amorphous InGaZnO4, Ga atom (bonded to 5 O; to 4 O without the defect; 3.34 Å from the defect) at an O vacancy holding two H (charge 0; as two H on metals; the missing O was bonded to 1 Ga and 2 Zn; nearest metals Zn at 1.5 Å, Zn at 2.7 Å, Zn at 2.8 Å, Zn at 3.5 Å and Ga at 3.5 Å) / HSE06 on r²SCAN geometries (remark: such values missed their lab check; a learned potential made the glass; the structure isn't a minimum in HSE06; includes a lasting rearrangement of the glass) / gallium-71 quadrupolar coupling C_Q: -8.0 MHz